DFT results

At the r2SCAN+rVV10 level, SnSbO₄ [Cmmm, No. 65] shows a volume of 12.7 Å^3/atom.
At the r2SCAN+rVV10 level, CuCrP2S6 [P21/c] shows an exfoliation energy of 18.4 meV Å⁻² and an exfoliation energy per unit area without the van der Waals term of 4 meV Å⁻².
According to DFT-r2SCAN, the (100) surface of Ta₂Co₂GeSi [I4̄2d, No. 122] (no spin) (remark: may be polar) has an E_surf of 2.97 J/m².
According to DFT-r2SCAN, Rh₂InAs [P2₁/c, No. 14] has an E_f of -0.54 eV/atom.